Calculated properties

Nb3Au (space group P4/mmm, tetragonal), (1 1 0) surface, 7.1 Å slab
functional: DFT (PBEsol)
surface formation energy: 2.15 J/m^2